Simulation summary

ωB97M-V/SMD//B3LYP-D4 with no outer waters gives [MoO₂(HPO₄)(OH)(H₂O)₂]⁻ + H₃PO₄ = [MoO₂(H₂PO₄)₂(OH)(H₂O)]⁻ + H₂O (aqueous) (ligand, in any protonation state: phosphate) (remark: not checked against measurements, and ωB97M-V/SMD's mean absolute error on binding constants is 8.1 log units) a decimal logarithm of the equilibrium constant K at 25 °C of 5.7 and a ΔG° of reaction at 25 °C of -32.4 kJ mol⁻¹.

ωB97M-V/SMD//B3LYP-D4 with no outer waters gives the aqueous equilibrium [Si(OH)4] + C6H5NO2 ⇌ [Si(C6H4NO2)(OH)3] + H2O (ligand, in any protonation state: picolinate) (remark: not checked against measurements, and ωB97M-V/SMD's mean absolute error on binding constants is 8.1 log units) a decimal logarithm of the equilibrium constant K at 25 °C of -3.9 and a ΔG° of reaction at 25 °C of 22.0 kJ mol⁻¹.

PBE0-D3(BJ)/SMD//B3LYP-D4 with 12 explicit outer waters gives the aqueous equilibrium [Zr(OH)4(H2O)2] + NH3 ⇌ [Zr(NH3)(OH)4(H2O)] + H2O (remark: not checked against measurements, and ωB97M-V/SMD's mean absolute error on binding constants is 1.8 log units) a decimal logarithm of the equilibrium constant K at 25 °C of 1.8.

PBE0-D3(BJ)/SMD//B3LYP-D4 with no outer waters gives [TiO(H₂O)₅]²⁺(aq) + C₃H₄O₄(aq) ⇌ [TiO(C₃H₄O₄)(H₂O)₄]²⁺(aq) + H₂O (ligand, in any protonation state: malonate) (remark: not checked against measurements, and ωB97M-V/SMD's mean absolute error on binding constants is 8.1 log units) a decimal logarithm of the equilibrium constant K at 25 °C of -1.7.

r2SCAN-D4/SMD//B3LYP-D4 with 12 explicit outer waters gives [ZrF(OH)₃(H₂O)₂](aq) + HF(aq) = [ZrF₂(OH)₂(H₂O)₂](aq) + H₂O (remark: not checked against measurements, and ωB97M-V/SMD's mean absolute error on binding constants is 1.8 log units) a decimal logarithm of the equilibrium constant K at 25 °C of 7.5.

r2SCAN-D4/SMD//B3LYP-D4 with 12 explicit outer waters predicts that the aqueous equilibrium [TaO(OH)3(H2O)2] + H3PO4 ⇌ [Ta(HPO4)(OH)3(H2O)2] + H2O (ligand, in any protonation state: phosphate) (remark: not checked against measurements, and ωB97M-V/SMD's mean absolute error on binding constants is 1.8 log units) has a decimal logarithm of the equilibrium constant K at 25 °C of 4.6.

LC-ωPBE-D3(BJ)/SMD//B3LYP-D4 with no outer waters gives the aqueous equilibrium [VO(OH)3] + C2H4O2 ⇌ [VO(C2H3O2)(OH)2(H2O)] (ligand, in any protonation state: acetate) (remark: not checked against measurements, and ωB97M-V/SMD's mean absolute error on binding constants is 8.1 log units) a decimal logarithm of the equilibrium constant K at 25 °C of -4.7.

r2SCAN-D4/SMD//B3LYP-D4 with 12 explicit outer waters predicts that Zr(C₂H₃O₂)(OH)₃(H₂O)₂ + C₂H₄O₂ = Zr(C₂H₃O₂)₂(OH)₂(H₂O) + 2 H₂O (aqueous) (ligand, in any protonation state: acetate) (remark: not checked against measurements, and ωB97M-V/SMD's mean absolute error on binding constants is 1.8 log units) has a decimal logarithm of the equilibrium constant K at 25 °C of 1.9.

PBE0-D3(BJ)/SMD//B3LYP-D4 with no outer waters predicts that [HfF(OH)₃(H₂O)₂](aq) + HF(aq) = [HfF₂(OH)₂(H₂O)₂](aq) + H₂O (remark: not checked against measurements, and ωB97M-V/SMD's mean absolute error on binding constants is 8.1 log units) has a decimal logarithm of the equilibrium constant K at 25 °C of 11.0.

r2SCAN-D4/SMD//B3LYP-D4 with no outer waters predicts that the reaction [Sn(OH)₆]²⁻ + H₃PO₄ ⇌ [Sn(HPO₄)(OH)₄(H₂O)]²⁻ + H₂O in aqueous solution (ligand, in any protonation state: phosphate) (remark: not checked against measurements, and ωB97M-V/SMD's mean absolute error on binding constants is 8.1 log units) has a decimal logarithm of the equilibrium constant K at 25 °C of 18.4.

LC-ωPBE-D3(BJ)/SMD//B3LYP-D4 with no outer waters gives the aqueous equilibrium [Sn(OH)4(H2O)2] + NH2OH ⇌ [Sn(NH2OH)(OH)4(H2O)] + H2O (ligand, in any protonation state: hydroxylamine) (remark: not checked against measurements, and ωB97M-V/SMD's mean absolute error on binding constants is 8.1 log units) a decimal logarithm of the equilibrium constant K at 25 °C of 4.2.

ωB97M-V/SMD//B3LYP-D4 with 12 explicit outer waters gives the reaction of [ZrCl(OH)₃(H₂O)₂] with H⁺ and Cl⁻ in water to give [ZrCl₂(OH)₂(H₂O)₂] and H₂O (remark: not checked against measurements, and ωB97M-V/SMD's mean absolute error on binding constants is 1.8 log units) a decimal logarithm of the equilibrium constant K at 25 °C of 0.5 and a ΔG° of reaction at 25 °C of -2.9 kJ mol⁻¹.

PBE0-D3(BJ)/SMD//B3LYP-D4 with 12 explicit outer waters predicts that the aqueous equilibrium [B(OH)3] + C2H2O4 ⇌ [B(C2O4)(OH)(H2O)] + H2O (ligand, in any protonation state: oxalate) (remark: not checked against measurements, and ωB97M-V/SMD's mean absolute error on binding constants is 1.8 log units; a species often fell apart among outer waters) has a decimal logarithm of the equilibrium constant K at 25 °C of 2.4.

ωB97M-V/SMD//B3LYP-D4 with no outer waters predicts that the aqueous equilibrium [Hf(OH)4(H2O)2] + C2H8O7P2 ⇌ [Hf(C2H5O7P2)(OH)(H2O)3] + 2 H2O (ligand, in any protonation state: 1-hydroxyethane-1,1-diphosphonate) (remark: not checked against measurements, and ωB97M-V/SMD's mean absolute error on binding constants is 8.1 log units) has a decimal logarithm of the equilibrium constant K at 25 °C of 19.4 and a ΔG° of reaction at 25 °C of -110.6 kJ mol⁻¹.

DLPNO-CCSD(T)/CBS//B3LYP-D4 plus ωB97M-V/SMD solvation with no outer waters predicts that the aqueous equilibrium [NbO(O2)2(H2O)2]⁻ + H2O2 ⇌ [Nb(O2)3(H2O)]⁻ + 2 H2O (ligand, in any protonation state: peroxide) (remark: not checked against measurements, and ωB97M-V/SMD's mean absolute error on binding constants is 8.1 log units) has a decimal logarithm of the equilibrium constant K at 25 °C of 5.3.

ωB97M-V/SMD//B3LYP-D4 with no outer waters predicts that [Zr(OH)₄(H₂O)₂](aq) + C₃H₄O₄(aq) = [Zr(C₃H₂O₄)(OH)₂(H₂O)₃](aq) + H₂O (ligand, in any protonation state: malonate) (remark: not checked against measurements, and ωB97M-V/SMD's mean absolute error on binding constants is 8.1 log units) has a decimal logarithm of the equilibrium constant K at 25 °C of 8.9 and a ΔG° of reaction at 25 °C of -51.0 kJ mol⁻¹.